Simulation summary

| crystal | space group | functional | remark | formation energy [eV per atom] |
|---|---|---|---|---|
| orthorhombic Y3Sn7 | Cmmm, orthorhombic | r2SCAN+rVV10 | - | -0.62 |
| monoclinic PbBi2TeSe3 | P2/m, monoclinic | LDA | doubtful: it includes the strain energy of another functional's geometry | -0.41 |
| monoclinic In8Al4P6Sb3As3 | Cm, monoclinic | PET-OMat-S (machine-learned potential) | - | -0.24 |
| trigonal Ge6SSeTe4 | P3m1, trigonal | LDA | - | -0.12 |
| trigonal InAl3As3Sb | P3m1, trigonal | HSE06 | - | -0.43 |
| Mg2Pd2Pt4B | I4/mmm | HSE06 | doubtful: it includes the strain energy of another functional's geometry | -0.80 |
| tetragonal HfPdNi | I4mm, tetragonal | r2SCAN | - | -0.60 |
| Ba3TaNbCrO9 | P3m1 | r2SCAN | - | -3.11 |
| monoclinic Ag2In5Sn | Cm, monoclinic | PBEsol | - | 0.02 |
| rhombohedral Ag3AsO3 | R3c, rhombohedral | MACE-MPA-0 (machine-learned potential) | - | -0.63 |
| rhombohedral Ti2Nb2C3N | R-3m, rhombohedral | PBEsol | - | -1.04 |
| tetragonal Ag10Zn2AsP | I4/mmm, tetragonal | r2SCAN+SOC | - | 0.09 |